First-principles data

Si, substitutional Ta dopant, charge -1, spin 1, about Td symmetry, nucleus: Si with 3 Si at 2.34 Å and 1 Ta at 2.49 Å, 2.49 Å from the atom with the most spin, mean of 4 alike by r2SCAN on HSE06 geometries → N↑ − N↓ in the atom's Voronoi cell 0.059 electrons
interstitial H near the interface of nitrided SiO2 on 4H-SiC(11-20), z = 3.8 Å into a-SiO2 (z = 0 at interface 2), nearest bonded atoms 1 N at q = +1 and 1 Si at q = -1 by DFT-r2SCAN (remark: one site in one model; one charge is only metastable; its depth differs with its charge; the same calculation in HSE06 missed its lab check) → position of the +1/0 charge transition level relative to the valence-band maximum of 4H-SiC 3.22 eV
In-doped wurtzite AlN with In on 8.33% of cation sites, (0001) film, equibiaxial strain +3%, one SQS realization (Al44In4N48), single polarization domain by DFT-r2SCAN (remark: not checked against measurements) → elastic modulus C11 332 GPa, elastic modulus C12 94 GPa, elastic modulus C13 101 GPa, elastic modulus C33 289 GPa, elastic modulus C44 122 GPa
MoOCl3* + Si* → MoOCl2* + SiCl* on Mo(110) by rev-vdW-DF2 (remark: this method puts whole depositions too far uphill) → ΔE of reaction with adsorbates at infinite separation 0.50 eV
surface reaction CH3CH(CH3)CH3* → CH3CH(CH2)CH3* + H* on the Al-terminated γ-TiAl(110) surface by harmonic transition-state theory on rev-vdW-DF2 (remark: this method missed its lab check on barriers; a lower minimum than the products' lies just after the saddle) → log10(k_rev/s⁻¹) at 300 °C, per site at unit coverages 1.7
α-quartz SiO2 in P3221, C on Si's site, charge 0, C2 symmetry, local vibrational mode: the 5th highest of 6, in a phonon gap by DFT-r2SCAN → KE(O)/KE(mode) for O at 1.38 Å from defect C (higher ratio of 2 such atoms) 0.18, fraction of the mode's kinetic energy on an O atom 1.38 Å from the defect's C (smaller fraction of 2 such atoms) 0.17, fractional contribution of the defect's carbon atom to the kinetic energy of the mode 0.16, fraction of the mode's kinetic energy on a nearby Si atom (largest contribution among 4 such atoms) 0.10, KE(O)/KE(mode) for O at 1.40 Å from defect C (higher ratio of 2 such atoms) 0.10, fraction of the mode's kinetic energy on a nearby Si atom (2nd largest contribution among 4 such atoms) 0.10
Zr(NMe2)4 adsorbed on hydroxylated wurtzite ZnO(10-10), with 3.0 terminal OH, 3.0 bridging OH and 3.0 H2O per nm², associative (non-dissociative) adsorption at 0.75 nm⁻² by RPBE-D3//r2SCAN+rVV10 (remark: not checked against measurements; the gap nearly closes, so it's sensitive to the cell and method; at best metastable, as a reacted form is lower in r2SCAN+rVV10; a bond of the surface opens) → ΔE_ads (negative means binding) -1.39 eV
gaseous HfCl3(NH3), name: amminetrichlorohafnium by binary-encounter-Bethe (BEB) theory on Hartree-Fock orbitals with an ωB97M-V threshold (remark: not checked against measurements; Hartree-Fock's electronic state may differ from DFT's) → electron-impact TICS at 8 eV 0.201 Å², electron-impact TICS at 10 eV 0.540 Å², electron-impact TICS at 12 eV 0.823 Å², electron-impact TICS at 15 eV 2.90 Å², electron-impact TICS at 20 eV 6.85 Å², electron-impact TICS at 30 eV 11.9 Å²